Computed values

Compound & Symmetry & Case & Theory & Remark & Result \\
\hline
In2Ga2PAs3 & P3m1 & at 6 GPa & PBEsol & without LO-TO splitting & highest zone-center phonon frequency 350 cm-1 \\
AgNa2LaI6 & R3 & - & HSE06 & - & theoretical band gap 3.69 eV \\
Al3N2Sb & P3m1 & - & r²SCAN & - & volume 15.7 Å³/atom \\
tetragonal Na$_2$CdSiSe$_4$ & I-4 & - & r²SCAN-L & - & volume 28.1 Å³/atom \\